DFT results

## clean Pt(111) surface after uptake of 11.2 O atoms/nm², removal of one surface atom as Pt(g), simulation cell with a 0.80 nm² cross-section parallel to the surface
r2SCAN+rVV10 results
remark: not checked against measurements; a rebuilt layer, which a real surface needn't reach; an upper bound; r2SCAN+rVV10's magnetism here may be an artefact
ΔE_removal at the most favorable site found, with any ligands drawn from the surface: 6.57 eV

## surface formed by adsorbing HCl on bare InP(110) at an areal density of 4.1 nm⁻², removal of one surface atom as PCl3(g), simulation cell with a 1.47 nm² cross-section parallel to the surface
HSE06//r2SCAN+rVV10 results
remark: not checked against measurements; an upper bound
ΔE_removal at the most favorable site found, with any ligands drawn from the surface: 5.35 eV

## Si(111), Cl-capped at every top Si atom, with F in place of 2.6 Cl per nm², removal of one surface atom as SiF2(g), simulation cell with a 1.15 nm² cross-section parallel to the surface
rev-vdW-DF2//r2SCAN+rVV10 results
remark: not checked against measurements; an upper bound
ΔE_removal at the most favorable site found, with any ligands drawn from the surface: 4.84 eV

## clean Al(111) surface after uptake of 1.2 S atoms/nm², removal of one surface atom as Al(g), simulation cell with a 0.83 nm² cross-section parallel to the surface
RPBE//r2SCAN+rVV10 results
remark: not checked against measurements; an upper bound
ΔE_removal at the most favorable site found, with any ligands drawn from the surface: 3.80 eV